Computed values

Rb3PbSc2O4 (P1) was studied in a learned potential, harmonic, on a structure that the potential relaxed and DFT didn't, where its MLIP-predicted lowest ω_opt(Γ) (< 0 if imaginary) equals 15 1/cm, its ω_max(Γ) (MLIP, no LO-TO splitting) equals 593 1/cm, its phonon ω_min over cell-doubling q (ML potential, < 0 if imaginary) equals 5 1/cm, its largest imaginary phonon frequency from a machine-learning potential (given as negative, 0 if none) equals 0 1/cm, its phonon ω_max (MLIP) equals 630 1/cm and its average vibrational frequency calculated with a machine-learned force field equals 252 1/cm.

Within HSEsol, Cs2PdBr5 (I4/mmm, no. 139) is found to have a formation energy from the elements of -1.2 eV per atom.

Within r2SCAN, V2Fe3IrBe2 (Pn-3m, no. 224) is found to have a formation energy from the elements of -0.2 eV per atom.

K2ZnO2 (Ibam) was studied in r2SCAN+rVV10, where its theoretical band gap equals 2.7 eV.

NiS3 (Im-3, no. 204) was studied in r2SCAN+rVV10, where its atomic volume equals 17 Å^3/atom.

matlockite-type SrClF (P4/nmm) was studied in PBE0, where its theoretical minimum direct band gap equals 8.10 eV, its ρ equals 3.94 g/cc and its signed distance to the hull of all other phases (positive above) equals -36 meV per atom.

BaSrRh3Au (R3m, no. 160) was studied in r2SCAN, where its net magnetization equals 0.0 Bohr magnetons per atom.

Within PBE, Cs5GdS4 (Cmc21, no. 36) is found to have a net magnetization of 0.7 Bohr magnetons per atom.

Within r2SCAN+U, Mg3CoO4 (Pm-3m, no. 221) is found to have a bulk modulus B_0 of 174 GPa.

Within r2SCANh, TlBrO3 (R3m, no. 160) is found to have an atomic volume of 18 Å^3/atom.

Within r2SCAN, GdMg4Rh5 (P4/m, no. 83) is found to have a formation energy from the elements of -0.5 eV per atom.

TlTe2 (Pmmm, no. 47) was studied in r2SCAN+rVV10, where its formation energy from the elements equals -0.1 eV per atom.